Formula; Space group; Method; Remark; Result
SrAg2Sn2; I4/mmm; r2SCAN, with independent particles; -; "thin-film extinction coefficient (k) at λ = 248 nm 2.14; Re(ñ) of the film at 248 nm 1.29"
Na3MoN3; Cc; DFT-HSE06; -; "κph(300 K) along a from HSE06 Boltzmann transport calculations 1.68 W m-1 K-1; HSE06-BTE κl ∥ b at 300 K 1.18 W m-1 K-1; c-axis κl at T = 300 K obtained by solving the BTE at the HSE06 level 1.61 W m-1 K-1; phonon mean free path at which the normalized cumulative κL reaches 0.5 (BTE with HSE06, T = 300 K) 11.0 nm; mean lattice contribution to the thermal conductivity at 300 K with all elements monoisotopic (Boltzmann equation, HSE06) 1.55 W m-1 K-1; proportion of heat-carrying phonon scattering due to 4-phonon interactions at 300 K (Peierls-Boltzmann equation, HSE06 hybrid functional) 16.8 %"
LaAgZnAs2(111) surface; P2/m; r2SCAN+rVV10; -; specific surface energy 0.6 J/m²
Tl2Mn3F8; C2/m; r2SCAN+U; the magnetic order is undecided; "largest atom-resolved magnetic moment 4.25 Bohr magnetons; μ0M 0.76 T; FM stabilisation energy against the most favourable competing order 0.0 meV per magnetic atom"